{"formula": "WMoC2", "sg": "Pmm2, no. 25", "case": "neutral W-site vacancy (VW), 32-atom cell, from the pure elements", "xc": "PBEsol", "formation energy [eV]": 6.6}
{"formula": "Hf2TiS6", "sg": "P-1, no. 2", "case": "vanadium replacing Ti, 1 in 4", "xc": "LDA", "net magnetic moment of the simulation cell (spin only) [μ_B]": 1.015, "maximum atom-resolved spin moment [μ_B]": 0.801}
{"formula": "B2NAs(010) surface", "sg": "C2/m, no. 12", "case": "6.6 Å film", "xc": "PBEsol", "calculated band gap [eV]": 0.4}
{"formula": "low cristobalite (silica)", "case": "(001) face, 5.2 Å film", "xc": "PBEsol", "nearest-neighbor distance averaged over all atoms [Å]": 1.582, "smallest interatomic separation [Å]": 1.531}
{"formula": "Ti2PdNiSi4", "sg": "Pm, no. 6", "case": "neutral Ti-site vacancy (VTi) (11-fold site), 32-atom cell", "xc": "r2SCAN", "DOS near E_F (about ±0.4 eV) [states/eV per atom]": 0.386}
{"formula": "YMnAs2", "sg": "P4/nmm", "case": "(100) surface, 3.9 Å film", "xc": "PBE", "E_vac − E_F [eV]": 4.1}
{"formula": "Al2TeSe", "sg": "R3m, no. 160", "case": "2D sheet, 1 layer", "xc": "LDA", "remark": "doubtful: it includes the strain energy of another functional's geometry", "formation energy per atom [eV per atom]": -0.4}
{"formula": "Al4SbAs3", "sg": "P-43m, no. 215", "case": "Se replacing Sb (SeSb), 1 in 4", "xc": "r2SCAN", "substitution energy [eV]": -0.4}
{"formula": "LiCuZr4S8", "sg": "I-4m2, no. 119", "case": "neutral S-site vacancy (VS) (next to 1 Li and 3 Zr), 28-atom cell, from the pure elements", "xc": "r2SCAN", "remark": "doubtful: it includes the strain energy of another functional's geometry", "formation energy [eV]": 4.2}
{"formula": "SiGe(110) surface", "sg": "Imm2, no. 44", "case": "3.4 Å film, hydrogen-capped", "xc": "LDA", "valence band maximum below the vacuum level [eV]": 4.8}
{"formula": "Cd2ZnTe3", "sg": "P3m1", "case": "(11-20) surface, 9.2 Å film", "xc": "PW91", "remark": "doubtful: it includes the strain energy of another functional's geometry", "specific surface energy [J/m2]": 0.2}
{"formula": "Zn2TeSe", "sg": "P-4m2, no. 115", "xc": "PET-MAD-S 1.6 (machine-learned potential)", "volume [Å3/atom]": 26}
{"formula": "NbMo3S7Se", "sg": "P3m1, no. 156", "xc": "LDA", "DOS near E_F (about ±0.4 eV) [states/eV per atom]": 0.190}
{"formula": "Ti2CN", "sg": "P4/mmm, no. 123", "case": "W replacing Ti (WTi) (next to 4 C and 2 N), 1 in 16", "xc": "PBE", "cell length a [Å]": 3.035, "lattice parameter c [Å]": 4.291, "average nearest-neighbor distance at the 6-coordinate dopant site [Å]": 2.157, "volume change per atom [%]": 0.211}
{"formula": "GeSb2Se4", "sg": "R3m, no. 160", "xc": "HSE06", "remark": "doubtful: the step to a band edge, which was taken from another method's bands, may not hold here", "calculated minimum direct band gap [eV]": 0.339}
{"formula": "SnGe2SeTe2", "sg": "P3m1", "case": "(11-20) surface, 6.3 Å film", "xc": "r2SCAN", "valence band maximum below the vacuum level [eV]": 5.1}
{"formula": "NaLiSn4As4", "sg": "P2/m, no. 10", "xc": "r2SCAN", "volume [Å3/atom]": 25}
{"formula": "alpha-Sr2CrO4(001) surface", "case": "19.1 Å film", "xc": "PBE", "net magnetic moment μ [μB/atom]": 0.3}
{"formula": "W3MoS2Se6", "sg": "P3m1, no. 156", "case": "I replacing S (IS) (next to 3 Mo), 1 in 6", "xc": "PBE+D3(BJ)", "substitution energy [eV]": 1.7}
{"formula": "GeBi2Te4", "sg": "R3m", "xc": "HSE06", "calculated band gap [eV]": 0.5, "measured": "GeBi2Te4 (trigonal, R-3m): band gap = 0.19 eV"}
{"formula": "FeMoSi2(001) surface", "sg": "P21, no. 4", "case": "4.7 Å film", "xc": "PBE", "E_vac − E_F [eV]": 3.7}
{"formula": "MgMn3F8", "sg": "Immm, no. 71", "case": "neutral O interstitial defect (O(i)), 24-atom cell", "xc": "PBE", "remark": "doubtful", "maximum atom-resolved spin moment [μ_B]": 4.556}
{"formula": "Si2SeS3", "sg": "C2", "xc": "SevenNet-l3i5+D3(BJ) (machine-learned potential)", "formation energy per atom [eV per atom]": -0.7}
{"formula": "GaAlPSb(11-20) surface", "sg": "R3m, no. 160", "case": "8.3 Å film", "xc": "WC", "EA [eV]": 4.1}
{"formula": "NaInTe2", "sg": "I4/mcm", "case": "(101) surface, 5.4 Å film", "xc": "PBEsol", "calculated minimum direct band gap [eV]": 1.510}
{"formula": "chalcopyrite zinc germanium phosphide", "xc": "LDA", "maximum phonon frequency at Γ (simulation cell) [cm-1]": 394.9}
{"formula": "In6AlGaP8", "sg": "P1, no. 1", "xc": "PBE", "calculated band gap [eV]": 0.7}
{"formula": "HfZr2N3", "sg": "P-3m1, no. 164", "case": "neutral N self-interstitial (N(i)), 24-atom cell, from the pure elements", "xc": "PBE", "remark": "doubtful: it includes the strain energy of another functional's geometry", "formation energy [eV]": 3.3}
{"formula": "ScLaBiAlO6", "sg": "R3, no. 146", "case": "Zn replacing Al (ZnAl), 1 in 4", "xc": "LDA", "net magnetic moment of the simulation cell (spin only) [μ_B]": 0.953, "maximum atom-resolved spin moment [μ_B]": 0.062}
{"formula": "Ag7Au5In2Sn2", "sg": "I-42m", "xc": "revPBE", "DOS near E_F (about ±0.4 eV) [states/eV per atom]": 0.302}
{"formula": "Zn2SSe", "sg": "P3m1", "xc": "PBE", "calculated max. energy gap near E_F [eV]": 1.454, "calculated occupied-unoccupied gap [eV]": 1.454}
{"formula": "Sc4SSe3Te2", "case": "Br replacing Te (BrTe) in a sheet, 1 in 4", "xc": "LDA", "remark": "doubtful", "E_vac − E_F [eV]": 5.4}